Calculated properties

crystal  symmetry  functional  result
CdNi₂F₇  C2/c, no. 15  r2SCAN+U  total magnetic moment per atom 0.00 Bohr magnetons per atom
TaIr₇  Fm3̄m, no. 225  DFT (r2SCAN)  total magnetic moment per atom 0.00 Bohr magnetons per atom
Lu5IrPb2  Ima2  DFT (r2SCAN)  ρ_calc 11.95 g/cm^3; decomposition energy (negative if stable) 55 meV/atom; energy of cohesion 4.96 eV/atom; D(EF) 0.52 per eV per atom
AcPtGe  I4₁md, no. 109  DFT (r2SCAN)  average volume per atom 24.6 A^3/atom